Calculated properties

crystal & system & functional & remark & transition-state energy referenced to the reactants at infinite separation [eV] & activation barrier from the adsorbed state [eV] \\
\hline
amorphous SiO2 with 4.1 OH per nm² & reaction O-H* + Hf(NMe2)4 → O-Hf(NMe2)3* + HNMe2 (Hf(NMe2)4 = tetrakis(dimethylamido)hafnium) at a full inhibitor layer of trimethoxy(phenyl)silane (bound by SiPh(OMe)3 + H* → SiC8H11O2* + CH4O; 2.1 per nm²), less one molecule per cell,, 1.45 nm² cell & rev-vdW-DF2//r²SCAN+rVV10 & not checked against measurements; a higher saddle may lie on the way; an unconfirmed saddle; one patch of a glass that a learned potential made; the reference layer relaxed to a lower form; the slab has a lower form & -0.65 & 0.28 \\